the study of adsorption in HSE06+D4 (starting from r²SCAN+rVV10's structures) predicts that the (010) surface plane of Zn2TiSnN4 (zinc titanium tin nitride) [Pmn2_1, #31] has a HSE06+D4 adsorption energy of oxygen of 2.02 eV, a HSE06+D4 adsorption energy of sulfur of -0.04 eV and a difference in adsorption energies ΔE_ads(O) − ΔE_ads(S) from D4-corrected HSE06 of 2.06 eV.
the study of adsorption in HSE06+D4 (starting from r²SCAN+rVV10's structures) predicts that a Zn2SnSiN4(010) slab [Pmn2_1, #31] has a HSE06+D4 adsorption energy of oxygen of 2.61 eV, a HSE06+D4 adsorption energy of sulfur of 0.02 eV and a difference in adsorption energies ΔE_ads(O) − ΔE_ads(S) from D4-corrected HSE06 of 2.59 eV.
the study of adsorption in HSE06+D4 (starting from r²SCAN's structures) predicts that the (010) surface plane of Sc2NiAs (scandium nickel arsenide) [Cmcm, #63] has a HSE06+D4 adsorption energy of oxygen of 0.26 eV.
the study of adsorption in HSE06+D4 (starting from r²SCAN's structures) gives the (10-2) surface plane of Ba3CdSi2 (barium cadmium silicide) [P2_1/c, #14] a HSE06+D4 adsorption energy of oxygen of -1.59 eV, a HSE06+D4 adsorption energy of sulfur of -2.45 eV and a difference in adsorption energies ΔE_ads(O) − ΔE_ads(S) from D4-corrected HSE06 of 0.87 eV.
the study of adsorption in HSE06+D4 (starting from r²SCAN's structures) gives the (0001) surface plane of In-Al compound InAl4 [P-3, #147] a HSE06+D4 adsorption energy of oxygen of 0.67 eV.
the study of adsorption in HSE06+D4 (starting from r²SCAN's structures) predicts that a KTiW3Si8N16(100) slab [Amm2, #38] has a HSE06+D4 adsorption energy of oxygen of 2.97 eV.
the study of adsorption in HSE06+D4 (starting from r²SCAN's structures) predicts that the (0001) surface of Ti4Ta3Hg2B12 [P-3m1] has a HSE06+D4 adsorption energy of oxygen of 2.17 eV.
the study of adsorption in HSE06+D4 (starting from r²SCAN+rVV10's structures) gives a Mg3ZnSb2N6(001) slab [P2_1, #4] a HSE06+D4 adsorption energy of oxygen of 2.17 eV, a HSE06+D4 adsorption energy of sulfur of -0.23 eV and a difference in adsorption energies ΔE_ads(O) − ΔE_ads(S) from D4-corrected HSE06 of 2.40 eV.
the study of adsorption in HSE06+D4 (starting from r²SCAN's structures) gives a SrCa3GeSi(0001) slab [R-3m, #166] (slab: large) a HSE06+D4 adsorption energy of oxygen of -0.85 eV, a HSE06+D4 adsorption energy of sulfur of -2.38 eV and a difference in adsorption energies ΔE_ads(O) − ΔE_ads(S) from D4-corrected HSE06 of 1.53 eV.
the study of adsorption in HSE06+D4 (starting from r²SCAN's structures) gives the (001) surface of Sc2GaTe [I41/amd] a HSE06+D4 adsorption energy of oxygen of 0.58 eV.
the study of adsorption in HSE06+D4 (starting from r²SCAN+rVV10's structures) gives the (1112) surface of Cd7Sb2Te4 [P42/nmc] a HSE06+D4 adsorption energy of oxygen of 1.25 eV, a HSE06+D4 adsorption energy of sulfur of -0.32 eV and a difference in adsorption energies ΔE_ads(O) − ΔE_ads(S) from D4-corrected HSE06 of 1.57 eV.
the study of adsorption in HSE06+D4 (starting from r²SCAN's structures) gives a BaSiAs2(110) slab [I-42d, #122] a HSE06+D4 adsorption energy of oxygen of -1.22 eV, a HSE06+D4 adsorption energy of sulfur of -1.30 eV and a difference in adsorption energies ΔE_ads(O) − ΔE_ads(S) from D4-corrected HSE06 of 0.08 eV.
the study of adsorption in HSE06+D4 (starting from r²SCAN's structures) gives the (102) surface of AgZn2GaS4 [I-42m] a HSE06+D4 adsorption energy of oxygen of 2.24 eV, a HSE06+D4 adsorption energy of sulfur of 0.59 eV and a difference in adsorption energies ΔE_ads(O) − ΔE_ads(S) from D4-corrected HSE06 of 1.64 eV.
the study of adsorption in HSE06+D4 (starting from r²SCAN's structures) gives the (10-14) surface plane of TiVC2 (titanium vanadium carbide) [R-3m, #166] a HSE06+D4 adsorption energy of oxygen of 0.30 eV.
the study of adsorption in HSE06+D4 (starting from r²SCAN's structures) gives the (010) surface of La2Tl5Sn3 [Cmmm] a HSE06+D4 adsorption energy of oxygen of 0.06 eV.
the study of adsorption in HSE06+D4 (starting from r²SCAN's structures) predicts that the (0001) surface plane of Mo2Ga2C (molybdenum gallium carbide) [P6_3/mmc, #194] has a HSE06+D4 adsorption energy of oxygen of -0.62 eV, a HSE06+D4 adsorption energy of carbon of 1.60 eV and a difference in adsorption energies ΔE_ads(C) − ΔE_ads(O) from D4-corrected HSE06 of 2.22 eV.
the study of adsorption in HSE06+D4 (starting from r²SCAN's structures) gives an AlSi2C2N(010) slab [Pmn2_1, #31] a HSE06+D4 adsorption energy of oxygen of 1.80 eV, a HSE06+D4 adsorption energy of sulfur of -0.56 eV and a difference in adsorption energies ΔE_ads(O) − ΔE_ads(S) from D4-corrected HSE06 of 2.35 eV.
the study of adsorption in HSE06+D4 (starting from r²SCAN's structures) gives the (0001) surface plane of Ti3Au3C2 (titanium gold carbide) [R-3m, #166] (remark: on one of two sides that nearly tie) a HSE06+D4 adsorption energy of oxygen of 2.94 eV.
the study of adsorption in HSE06+D4 (starting from r²SCAN's structures) gives a GeSi3(100) slab [I-42d, #122] a HSE06+D4 adsorption energy of oxygen of -1.36 eV, a HSE06+D4 adsorption energy of sulfur of -1.50 eV and a difference in adsorption energies ΔE_ads(O) − ΔE_ads(S) from D4-corrected HSE06 of 0.15 eV.
the study of adsorption in HSE06+D4 (starting from r²SCAN's structures) gives a chalcopyrite CdSiAs2(110) slab a HSE06+D4 adsorption energy of oxygen of 0.10 eV, a HSE06+D4 adsorption energy of sulfur of -0.37 eV and a difference in adsorption energies ΔE_ads(O) − ΔE_ads(S) from D4-corrected HSE06 of 0.47 eV.
the study of adsorption in HSE06+D4 (starting from r²SCAN's structures) gives the (001) surface of Ta11Ru6Hg2 [I4/mmm] a HSE06+D4 adsorption energy of oxygen of 2.36 eV.
the study of adsorption in HSE06+D4 (starting from r²SCAN's structures) predicts that the (130) surface of YAu3 [Cmcm] has a HSE06+D4 adsorption energy of oxygen of -1.40 eV.
the study of adsorption in HSE06+D4 (starting from r²SCAN+rVV10's structures) predicts that the (1110) surface plane of Mg2CdZn2Te5 (magnesium cadmium zinc telluride) [I-4m2, #119] has a HSE06+D4 adsorption energy of oxygen of 0.96 eV, a HSE06+D4 adsorption energy of sulfur of 0.16 eV and a difference in adsorption energies ΔE_ads(O) − ΔE_ads(S) from D4-corrected HSE06 of 0.80 eV.
the study of adsorption in HSE06+D4 (starting from r²SCAN+rVV10's structures) gives a Ca2SbN3(10-1) slab [C2/m, #12] a HSE06+D4 adsorption energy of oxygen of 0.69 eV, a HSE06+D4 adsorption energy of sulfur of -1.21 eV and a difference in adsorption energies ΔE_ads(O) − ΔE_ads(S) from D4-corrected HSE06 of 1.90 eV.